Calculated properties

At the AFQMC on cohesion (against r2SCAN) level, MgP2 in Pna21, orthorhombic shows a cohesive energy correction ΔE_coh from AFQMC of 0.02 eV per atom.

According to HSE06, ErCrF6 in Fm-3m (remark: 4f levels left out) has a calculated band gap of 5.80 eV.